Crystal & Space group & Functional & Remark & Formation energy per atom [eV per atom] \\
\hline
tetragonal Au1 Nb1 Ti1 & P4/nmm & rMS-RPBEl & doubtful: it includes the strain energy of another functional's geometry & -0.35 \\
cubic Mg1 Rh1 Zn1 Zr1 & F-43m & PBEsol & - & -0.45 \\
monoclinic Ag2 Hf1 S2 Te1 & C2/m & HSE06 & - & -0.79 \\
tetragonal Mn1 Mo1 Ta2 & P4/mmm & r2SCAN & - & -0.11 \\